Simulation summary

Mg₂AsI (space group P3m1, trigonal); PET-OMat-S (machine-learned potential); enthalpy of formation: -0.8 eV per atom
ordered ZnSe₀.₅Te₀.₅ (space group R3m, rhombohedral); SevenNet-l3i5 (machine-learned potential); enthalpy of formation: -0.6 eV per atom
InSe (indium(II) selenide) (space group Pnnm, orthorhombic); PET-MAD-S 1.6+D3(BJ) (machine-learned potential); enthalpy of formation: -0.6 eV per atom; vs measured: InSe (phase not stated): formation enthalpy -120 kJ/mol
ZrFePdSi₂ (space group I-4m2, tetragonal); PET-OMat-S (machine-learned potential); enthalpy of formation: -0.7 eV per atom
Lu₂Se₃ (lutetium sesquiselenide) (space group Immm, orthorhombic); PBEsol; enthalpy of formation: -1.8 eV per atom
hexagonal Laves phase Be₂V; PET-MAD-S 1.6 (machine-learned potential); enthalpy of formation: -0.2 eV per atom
Hf₂PbSiO₈ (space group I-4m2, tetragonal); PBEsol (remark: doubtful); enthalpy of formation: -2.6 eV per atom
perovskite SrTaNO2 (space group I4/mcm); PBE; enthalpy of formation: -2.5 eV per atom
wolframite-type ScTaO4 (space group P2/c); RPBE (remark: doubtful: it includes the strain energy of another functional's geometry); enthalpy of formation: -3.1 eV per atom
ordered Sn₀.₂₅Si₀.₇₅ (space group P2/m, monoclinic); SevenNet-l3i5 (machine-learned potential); enthalpy of formation: 0.1 eV per atom
TiTaSi2 (space group R-3m); rev-vdW-DF2 (remark: doubtful: it includes the strain energy of another functional's geometry); enthalpy of formation: -0.3 eV per atom
GaAl₂N₃ (space group Cm, monoclinic); PBE; enthalpy of formation: -1.1 eV per atom
AlBSbAs (space group Pm); PBEsol; enthalpy of formation: 0.2 eV per atom
LuThAl₆ (space group P-6m2, hexagonal); r²SCAN+D3(BJ)-ATM; enthalpy of formation: -0.4 eV per atom
MgCdZn6O8 (space group Cm); SevenNet-l3i5 (machine-learned potential); enthalpy of formation: -1.5 eV per atom
hexagonal Li3Sb (space group P63/mmc); PBEsol; enthalpy of formation: -0.6 eV per atom
BiSbGa₂Te₆ (space group Pm, monoclinic); LDA (remark: doubtful: it includes the strain energy of another functional's geometry); enthalpy of formation: -0.2 eV per atom
TiTa₂AlC₂ (space group P3m1, trigonal); PBEsol; enthalpy of formation: -0.7 eV per atom
MoSTe (space group P3m1), sheet, 1 layer; r²SCAN+rVV10 (remark: doubtful: it includes the strain energy of another functional's geometry); enthalpy of formation: -0.5 eV per atom
Ta₂NbGe₃Si₃ (space group C2, monoclinic); PET-OMat-S (machine-learned potential); enthalpy of formation: -0.4 eV per atom
orthorhombic MgSiN2 (space group Pna21); PET-OMAD-S (machine-learned potential); enthalpy of formation: -1.3 eV per atom
Pb₂SnSeTe₂ (space group Imm2, orthorhombic); PET-OMat-S (machine-learned potential); enthalpy of formation: -0.4 eV per atom
HfSSe (space group Cm, monoclinic), nanosheet, 1 layer; LDA (remark: doubtful: it includes the strain energy of another functional's geometry); enthalpy of formation: -1.5 eV per atom
Al₄GaAsSb₄ (space group Cm, monoclinic); PET-OMAD-S (machine-learned potential); enthalpy of formation: -0.2 eV per atom
Sn₂FeTaO₆ (space group Fm-3m, cubic); PBE (remark: not the ground state; doubtful: it includes the strain energy of another functional's geometry); enthalpy of formation: -1.6 eV per atom
Cu3Se2 (space group P-421m); PBEsol; enthalpy of formation: -0.1 eV per atom; vs measured: formation enthalpy -96.8 kJ/mol (298 K)
Mg₂CdZn₂CuO₆ (space group Cm, monoclinic); MACE-MPA-0 (machine-learned potential); enthalpy of formation: -1.7 eV per atom
ZrTiSn₂S₈ (space group P2, monoclinic), nanosheet, 1 layer; PBE+D3(BJ); enthalpy of formation: -0.9 eV per atom
orthorhombic perovskite barium lead oxide; r2SCAN; enthalpy of formation: -2.0 eV per atom
BaCdAsF (space group P4/nmm, tetragonal); PET-MAD-S 1.6 (machine-learned potential); enthalpy of formation: -2.1 eV per atom
Cd2HgS2Se (space group P3m1); RPBE (remark: doubtful: it includes the strain energy of another functional's geometry); enthalpy of formation: -0.5 eV per atom
MoPI (space group P6₃mc, hexagonal), nanosheet, 1 layer; r²SCAN+D3(BJ); enthalpy of formation: 0.1 eV per atom